Simulation summary

Within r2SCAN meta-GGA, Mg6CdMnGa8Al8O32 in #1 (remark: the magnetic order is undecided) is found to have a highest magnetic moment on any atom of 4.11 μ_B, a magnetisation μ0M of 0.11 T and a ferromagnetic stabilization energy relative to the lowest competing magnetic order of 0.0 meV per magnetic atom.